DFT results

[r2SCAN] a-InGaZnO (In:Ga:Zn = 1:4:1), 12 In atoms, non-defective cell, melt-quench realization 7 (remark: not checked against measurements; a learned potential made the glass): initial-state In 1s core-level shift (CLS) from the mean binding energy of all In sites, averaged over the 6 with 5 O nearest neighbours = -0.04 eV, initial-state In 1s core-level shift (CLS) from the mean binding energy of all In sites, averaged over the 6 with 6 O nearest neighbours = 0.04 eV
[r2SCAN] amorphous indium zinc oxide with an atomic In:Zn ratio of 5:1, 60 In atoms, non-defective cell, melt-quench realization 4 (remark: not checked against measurements; a learned potential made the glass): initial-state In 1s core-level shift (CLS) from the mean binding energy of all In sites, averaged over the 3 with 4 O nearest neighbours = 0.39 eV, initial-state In 1s core-level shift (CLS) from the mean binding energy of all In sites, averaged over the 22 with 5 O nearest neighbours = 0.08 eV, initial-state In 1s core-level shift (CLS) from the mean binding energy of all In sites, averaged over the 35 with 6 O nearest neighbours = -0.09 eV
[r2SCAN] amorphous indium zinc oxide with an atomic In:Zn ratio of 2:1, 48 In atoms, non-defective cell, melt-quench realization 3 (remark: not checked against measurements; a learned potential made the glass): initial-state In 1s core-level shift (CLS) from the mean binding energy of all In sites, averaged over the 23 with 5 O nearest neighbours = 0.09 eV, initial-state In 1s core-level shift (CLS) from the mean binding energy of all In sites, averaged over the 24 with 6 O nearest neighbours = -0.10 eV